{"formula": "W at the (221)[1-10] Σ9 STGB of fcc Ir", "case": "dopant on Ir site, 1.13 dopant atoms/nm²", "xc": "PBEsol + Landauer transport", "remark": "the same calculation in r2SCAN missed its lab check on pure metals' clean boundaries; may not be converged", "excess specific resistance relative to the clean boundary [fΩ m²]": 0.050, "area-normalized resistance [fΩ m²]": 0.660, "mean electron reflectance [%]": 56.6, "Landauer G/A [×10¹⁵ S/m²]": 0.8573}
{"formula": "Ag at the Σ3 [1-10] symmetric tilt grain boundary with (111) boundary plane in bcc W", "case": "dopant on W site, 1.44 dopant atoms/nm²", "xc": "r²SCAN + Landauer transport", "remark": "this method missed its lab check on pure metals' clean boundaries; the functionals differ widely on the added resistance; may not be converged", "excess specific resistance relative to the clean boundary [fΩ m²]": -0.18, "area-normalized resistance [fΩ m²]": 1.28, "mean electron reflectance [%]": 52.1, "Landauer G/A [×10¹⁵ S/m²]": 0.4052}